Task: estimate the r²SCAN result for strontium phosphate (Sr<sub>3</sub>(PO<sub>4</sub>)<sub>2</sub>) [C2/c].
Answer: ΔH<sub>f</sub> -3.1 eV/atom
In experiments on Sr3(PO4)2 (R-3m), the formation enthalpy is -985.4 kcal/mol (298 K).

Q: What does r²SCAN give for A15 Mo<sub>3</sub>Ir?
A: The minimum anti-site pair energy is 0.47 eV.